r²SCAN+rVV10 predicts that the band of the antisymmetric C-H stretch of CH3 bonded to Si (6 modes per cell) at the reacting site after the step O-H* + SiMe3(NMe2) → O-SiMe3* + HNMe2 on α-quartz SiO₂(0001) surface with 9.7 geminal silanols/nm² (1.4 nm² cell) (remark: such values missed their lab check in r2SCAN+rVV10; the product may have lower forms) has a harmonic wave number of the lowest-energy mode in the band of 3091 cm^-1 and an upper end of the band's harmonic frequency range of 3115 cm^-1. r²SCAN+rVV10 predicts that the band of the C-C stretch of CH bonded to two C, Pt and Ru (mixed with the bend of CH bonded to two C, Pt and Ru; the lower in wavenumber of 2 such; 2 modes per cell) at the reacting site after the step Pt(MeCp)Me3 → C9H15Pt* + H* (Pt(MeCp)Me3 dissociates at a C-H bond of the ring's methyl) on pristine Ru(0001) (1.0 nm² cell) (remark: such values missed their lab check in r2SCAN+rVV10; the product may have lower forms) has a harmonic wave number of the lowest-energy mode in the band of 942 cm^-1 and an upper end of the band's harmonic frequency range of 955 cm^-1. r²SCAN+rVV10 predicts that the band of the C-C stretch of CH bonded to two C (mixed with the bend of CH bonded to two C; 2 modes per cell) at the reacting site after the step Si-H* + Ir(acac)3 → Si-Ir(acac)2* + Hacac on Si(100)-(2×1), with one H on each dimer atom (1.2 nm² cell) (remark: the product may have lower forms) has a harmonic wave number of the lowest-energy mode in the band of 1540 cm^-1 and an upper end of the band's harmonic frequency range of 1549 cm^-1. r²SCAN+rVV10 predicts that the band of the Si-N stretch of NH2 bonded to Si (mixed with the motion of the slab's own bonds; 6 modes per cell) at the reacting site before the step N-H* + HfCl4 → N-HfCl3* + HCl on (101̄0) surface of β-Si₃N₄ bearing 4.5 NH₂ and 4.5 NH per square nanometer (1.3 nm² cell) (remark: such values missed their lab check in r2SCAN+rVV10) has a harmonic wave number of the lowest-energy mode in the band of 797 cm^-1, an upper end of the band's harmonic frequency range of 865 cm^-1, a harmonic IR band position for out-of-plane polarization of 865 cm^-1 and a harmonic frequency ω as probed by a surface-parallel IR field of 858 cm^-1. r²SCAN+rVV10 gives the band of the symmetric C-H stretch of CH3 bonded to Si (2 modes per cell) at the reacting site before the step O-H* + O-SiMe2(NMe2)* → (O)2SiMe2* + HNMe2 (earlier: SiMe2(NMe2)2 binds at O-H and loses NMe2 as HNMe2) on hydroxylated alpha-Al₂O₃ (0001) carrying 15.3 × 10¹⁴ bridging OH/cm² (1.4 nm² cell) (remark: such values missed their lab check in r2SCAN+rVV10) a harmonic wave number of the lowest-energy mode in the band of 2997 cm^-1 and an upper end of the band's harmonic frequency range of 3004 cm^-1. r²SCAN+rVV10 predicts that the band of the bend of SiH bonded to three Si (2 modes per cell) at the reacting site before the step Cl* + H* → HCl(g) (at neighbouring atoms of two dimers in one row (Si-Cl and Si-H)) on otherwise clean Si0.75Ge0.25(001)-2×1 (2.4 nm² cell) has a harmonic wave number of the lowest-energy mode in the band of 593 cm^-1 and an upper end of the band's harmonic frequency range of 616 cm^-1. r²SCAN+rVV10 gives the band of the C-C stretch of CH3 bonded to C (2 modes per cell) at the reacting site after the step ZnEt2 → ZnEt* + Et* on bare Rh(111) (1.0 nm² cell) (remark: such values missed their lab check in r2SCAN+rVV10; the product may have lower forms) a harmonic wave number of the lowest-energy mode in the band of 1003 cm^-1 and an upper end of the band's harmonic frequency range of 1015 cm^-1. r²SCAN+rVV10 gives the band of the rock of CH2 bonded to C and N (mixed with the rock of CH3 bonded to C; the lower in wavenumber of 2 such; 2 modes per cell) at the reacting site before the step O-SiH2(NEt2)* + H2O → O-SiH2(OH)* + HNEt2 (earlier: SiH2(NEt2)2 binds at O-H and loses NEt2 as HNEt2) on amorphous InGaZnO₄ with 6.9 OH/nm² (1.2 nm² cell) (remark: such values missed their lab check in r2SCAN+rVV10; one small patch, and a learned potential made the glass) a harmonic wave number of the lowest-energy mode in the band of 791 cm^-1 and an upper end of the band's harmonic frequency range of 807 cm^-1.